First-principles data

* the intermediate in the aqueous oxidation of the Si-C bond of SiF3-CH2SiH3 (a cluster model of SiC or SiCO) by H2SO5, 3 further explicit waters, etchant at 1 mol/L, its parts already together, multistep oxidation; at this point: adduct: ωB97M-V/SMD//B3LYP-D4 Si-C Wiberg bond order (bond to the leaving group) 0.78, intrinsic atomic orbital charge on the central Si 1.93 e, intrinsic atomic orbital charge on the leaving C -1.13 e, Si-O Wiberg bond order (new bond) 0.40
* adsorbate-free Rh(111) surface, ordered monolayer of the phosphonic acid C6H7O3P (R-PO(OH)2 → RPO3* + H2, R = phenyl), 3.22 molecules/nm², 1 per cell: BEEF-vdW on rev-vdW-DF2 geometries (remark: not checked against measurements) reaction energy per molecule (from the uncoated surface and the gas, negative if favourable) -0.61 eV, work function of the uncoated surface 5.37 eV
* NaTaO3 with the perovskite structure, epitaxial (111) film, -2% in-plane biaxial strain, P21/c symmetry, axes a_pc ≤ b_pc ≤ c_pc: PBEsol (remark: not checked against measurements) lattice constant a 3.850 Å, lattice constant b 3.863 Å, lattice constant c 3.863 Å, volume per formula unit 57.39 Å³, mean bond angle at the anions that join octahedra 155.3 degrees, largest deviation of a cell angle from 90° 1.5 degrees
* isolated tantalum adatom on the (0001) surface of ruthenium subjected to 1.5% tensile biaxial strain: transition-state theory on r²SCAN+rVV10 (remark: not checked against measurements) rate per path of hopping in the easiest direction (25 °C) 1600 s⁻¹, rate per path of hopping in the easiest direction (100 °C) 110000 s⁻¹, rate per path of hopping in the easiest direction (250 °C) 1.3e+07 s⁻¹, rate per path of hopping in the easiest direction (400 °C) 1.9e+08 s⁻¹
* single V atom on suspended graphene with a hexavacancy (one C6 ring missing) whose 6 rim atoms are each saturated with one F: r²SCAN+rVV10 (remark: not checked against measurements; a trap on the path costs more to leave; leaving the opening costs more) barrier to pass through the sheet from where it lands 0.31 eV
* cubic common salt [Fm-3m], sheared along [11-2] on (111), cell otherwise free to relax: PBEsol true shear stress (at 21% shear strain) 3.37 GPa, true shear stress (at 24.5% shear strain) 3.77 GPa
* (111) surface of aluminum, initially bare, with 29.0 hydrogen atoms added per square nanometer, recoil ejection of Al from the surface, kick along the outward normal to the Al atom, which has 6 Al-H and 1 Al-Al bonds to the surface and lies 1.93 Å below the highest atom, 0.83 nm² cell at 0 K: r2SCAN (remark: this method missed its lab check on differences between elements' cohesive energies) frozen-atom removal energy (to take neutral Al far away with every atom frozen) 7.53 eV
* gas-phase dissociative ionization e⁻ + ZrF2(NMe2)2 → ZrF2(NMe2) + NMe2⁺ (rearranged) + 2 e⁻: PBE0-D3(BJ)//ωB97X-D3(BJ) (remark: not checked against measurements) thermochemical threshold energy at 0 K 9.51 eV
* reaction Rh(acac) + HBr → RhH(acac)Br in the gas phase, acac: acetylacetonate: ωB97X-D3(BJ) Br-H distance (reacting bond in the second reactant) 1.42 Å, Br-H Mayer bond order (reacting bond in the second reactant) 0.99, Hirshfeld charge on the Br in the second reactant -0.10 e
* α-cristobalite SiO2(101) with 4.9 single silanols per nm², band of the Si-O stretch of OH bonded to Si (mixed with the motion of the slab's own bonds; 2 modes per cell) at the reacting site before the step O-HfCl3* + iPrOH → O-HfCl2(OiPr)* + HCl (earlier: HfCl4 binds at O-H and loses Cl as HCl), 1.6 nm² cell: rev-vdW-DF2 mean length of the stretching bonds 1.629 Å
* galena (PbS) [Fm-3m], interstitial As, in the growth that favours it most, with chemical potentials relative to the elements of 0 eV for As: r²SCAN+rVV10 with HSE06 band edges (remark: a lower state may be missing; not checked against measurements) formation energy with Fermi level at valence band top (charge +2) 2.46 eV, formation energy with Fermi level at valence band top (charge +1) 2.38 eV, formation energy with Fermi level at valence band top (charge 0) 2.91 eV, formation energy with Fermi level at valence band top (charge -1) 3.22 eV, formation energy with Fermi level in mid gap 2.79 eV
* a single Co adatom on Cu(111) with Ir in a quarter of its top layer: RPBE (remark: the same calculation in r2SCAN+rVV10 missed its lab check on metal adatoms; the added element's arrangement is assumed) adsorption energy from the free atom (negative if bound) -2.916 eV
* non-crystalline In-Ga oxide of metal composition In:Ga = 1:2, O atom (of a hydroxyl; neighbours Ga at 1.97 Å (which has 4 O), Ga at 1.98 Å (5 O), In at 2.42 Å (6 O); H at 0.998 Å; 1.0 Å from the defect) at interstitial H (charge -1; as a hydroxyl; nearest metals Ga at 2.3 Å, Ga at 2.5 Å, Ga at 2.5 Å, Ga at 2.6 Å and In at 3.0 Å): LAK ΔSCF on r²SCAN geometries (remark: a learned potential made the glass; metals trap two of the electrons, and in HSE06 such forms are almost never as stable as charge +1; includes a lasting rearrangement of the glass; without the cell's charged background, about 0.2 eV higher per unit of positive charge) core-level O 1s binding-energy shift (relative to its element's mean in the defect-free film) 2.26 eV
* non-crystalline In-Ga oxide of metal composition In:Ga = 1:5, O atom (bonded to 1 In and 2 Ga; 3.73 Å from the defect) at an O vacancy holding two H (charge +2; as one H on metal and a hydroxyl; the missing O was bonded to 3 Ga; nearest metals Ga at 1.8 Å, Ga at 2.1 Å, Ga at 2.1 Å, Ga at 3.1 Å and Ga at 3.6 Å): LAK on r²SCAN geometries (remark: such values missed their lab check; a learned potential made the glass) quadrupole coupling C_Q of ¹⁷O 5.62 MHz
* gaseous Pd(CO), name: carbonylpalladium: G0W0@ωB97X-D3(BJ)//ωB97X-D3(BJ) (remark: not checked against measurements) binding energy of occupied level 1 (counted from the highest, with levels of like energy grouped) 8.3 eV, binding energy of occupied level 2 (counted from the highest, with levels of like energy grouped) 9.0 eV, binding energy of occupied level 3 (counted from the highest, with levels of like energy grouped) 9.6 eV, binding energy of occupied level 4 (counted from the highest, with levels of like energy grouped) 15.7 eV, binding energy of occupied level 5 (counted from the highest, with levels of like energy grouped) 18.9 eV, binding energy of occupied level 6 (counted from the highest, with levels of like energy grouped) 34.8 eV
* monoclinic hafnium(IV) oxide, V_O–V_O complex, O sites with 4 Hf ligands, mean bond length 2.20 Å, and 4 Hf ligands, mean bond length 2.20 Å, net spin moment 1 μB when the charge is -1 and 0 μB when it is -2: DD-r²SCAN (remark: the spin is unsure; a lower electronic state was found) mass-weighted displacement ΔQ between the charge states (-1/-2) 1.98 amu^½ Å, largest displacement of an atom between the charge states (-1/-2) 0.08 Å